Simulation summary

Calculations on the Ti-Pt-Cu-Al compound Ti2PtCuAl2 (P-6m2) (-0.8% uniaxial strain along [1-100]) with DFT-r2SCAN yield a density of states within about 0.2 eV of the Fermi level of 0.819 states/eV per atom, an energy relative to the unstrained cell of 0.681 meV/atom and a uniaxial stress, positive in tension of -1.622 GPa.

With r2SCAN+D3(BJ)-ATM, we obtain for the Ag-Cd-In-Ga compound Ag2Cd2InGa (Pm) (+1.2% biaxial strain in the (001) plane) a density of states within about 0.2 eV of the Fermi level of 0.301 states/eV per atom, an energy relative to the unstrained cell of 1.412 meV/atom and a mean in-plane stress, positive in tension of 0.990 GPa.

Calculations on Ti2Co2Pd2GaAl (P-4m2) (on the lattice of Mn2Co2Pd2GaAl) with HSE03 yield a density of states within about 0.2 eV of the Fermi level of 0.231 states/eV per atom, a spin polarisation near the Fermi level of 60.19 % and a largest spin moment on one atom of 1.859 μB.

With vdW-DF, we obtain for infinite-layer SrCuO2 (P4/mmm) (-1.2% biaxial strain in the (100) plane) a density of states within about 0.2 eV of the Fermi level of 0.206 states/eV per atom, a mean Fermi velocity of 6.100 10⁵ m/s, an energy relative to the unstrained cell of 2.541 meV/atom and a mean in-plane stress, positive in tension of -2.230 GPa.